Calculated properties

| Crystal | Space group | System | Method | Remark | Result |
|---|---|---|---|---|---|
| calcium trisulfide | Pmm2, No. 25 | - | PBE+D3(BJ) | doubtful | DOS near E_F (about ±0.2 eV) 0.159 states/eV per atom |
| PtAgCuAl | Pmmm, No. 47 | ε_[010] = -1%, uniaxial | GGA-PBEsol | - | DOS near E_F (about ±0.2 eV) 0.384 states/eV per atom; average Fermi velocity 6.953 10⁵ m/s; elastic strain energy 0.320 meV/atom; uniaxial stress σ (positive in tension) -0.535 GPa |
| PtNiSi2 | Pmn21, No. 31 | under 12 GPa | GGA-PBEsol | - | DOS near E_F (about ±0.2 eV) 0.256 states/eV per atom |
| SrMgCuP2 | P3m1, No. 156 | - | RPBE | - | DOS near E_F (about ±0.2 eV) 0.507 states/eV per atom |